Computed values

DFT-r2SCAN run on In₂S₅Sn [P1] finished: volume = 29.9 Å³ per atom
SevenNet-0 (machine-learned potential) run on C₃MoSi₂ [Imm2] finished: volume = 11.1 Å³ per atom
PBEsol+D3 run on AuPSr₂ [R3̄m] (remark: doubtful: it relaxed to a cell whose proportions differ from the given one's by over 8%) finished: volume = 29.2 Å³ per atom
optB88-vdW run on ordered LiBa₀.₅Sr₀.₅P [Imm2] finished: volume = 24.1 Å³ per atom
DFT (LDA) run on ordered GaP₀.₂₅As₀.₅Sb₀.₂₅ [R3m] finished: volume = 22.8 Å³ per atom
MACE-MPA-0 (machine-learned potential) run on Ba₂Bi₂Cd [Cmc2₁] finished: volume = 41.0 Å³ per atom
vdW-DF2 run on Br₄KPdRb [Pmmm] finished: volume = 36.0 Å³ per atom
PET-OMat-S (machine-learned potential) run on Ba2Mg2P2O [P63/mmc] finished: volume = 24.3 Å³ per atom
SevenNet-0 (machine-learned potential) run on FLa₂O₄Tl [C2/m] finished: volume = 15.1 Å³ per atom
DFT-PBEsol run on B₂CoFe₂ [P2/m] finished: volume = 8.4 Å³ per atom
optPBE-vdW run on Ba4PoTe3 [Pm-3m] finished: volume = 44.9 Å³ per atom
DFT-PBEsol run on Ba2AuIn3 [Cm], at 4 GPa finished: volume = 27.2 Å³ per atom
DFT (LDA) run on ordered Sc₀.₂₅Ga₀.₅Al₀.₂₅N [P2/m] finished: volume = 9.4 Å³ per atom
DFT-PBEsol run on AsLa₂N [P4/mmm] finished: volume = 23.8 Å³ per atom
DFT-r2SCAN run on ordered LiCl₀.₇₅Br₀.₂₅ [Pm3̄m], under biaxial strain of +2.4% in the (001) plane finished: volume = 18.3 Å³ per atom
PET-OMAD-S (machine-learned potential) run on B₂Ir₂LaN [I4/mmm] finished: volume = 12.6 Å³ per atom